First-principles data

Q: What does PBEsol+DMFT give for the (11-20) face of hexagonal TiPtGa (P6$_{3}$/mmc, No. 194) (4.4 Å slab)?
A: The largest persistent d-electron local moment in the paramagnet is 0.270 μ_B, the max. d-shell μ$_{inst}$ is 1.628 μ_B and the mass enhancement m*/m is 1.199.